Y3ScGe8 [C222] was studied in r²SCAN, where its mean distance from Sc to its 12 nearest neighbours equals 3.181 Å.